r2SCAN+U shifted to the HSE06 gap run on CaVP2O8 (space group C2/m) finished: n(0) = 1.85, ε_∞ = 3.41, refractive index n (λ = 589 nm) = 1.90, long-wavelength birefringence = 0.154, optical birefringence at 589 nm = 0.180, Abbe coefficient = 20
DFT-r2SCAN run on Ru3Zr3SiP2 (space group P-62m), ruthenium-99 Mössbauer spectra finished: Ru isomer shift relative to Ru metal = -0.33 mm/s, Ru quadrupole coupling constant = -0.30 mm/s, principal component of the electric field gradient at the ruthenium site = -3.87 ×10²¹ V/m², EFG asymmetry parameter η at the Ru site = 0.43
r2SCAN+rVV10 run on Mg6IrBi2 (space group Immm), 193Ir Mössbauer spectrum finished: Ir isomer shift relative to Ir metal = 0.91 mm/s
r2SCAN+rVV10 run on GaLaBa2Se5 (space group P-1) finished: minimum Ga–Se interatomic distance = 2.35 Å, minimum La–Se interatomic distance = 2.94 Å, minimum Ba–Se interatomic distance = 3.25 Å